Formula; System; Method; Remark; ⁷¹Ga quadrupole coupling C_Q (eQV_zz/h) [MHz]
a-Ga-Zn-O (cation ratio Ga:Zn = 1:2); Ga atom (bonded to 5 O at 1.81 to 2.08 Å), defect-free, quenched sample 5; LAK on r²SCAN geometries; "such values missed their lab check; a learned potential made the glass"; -23.7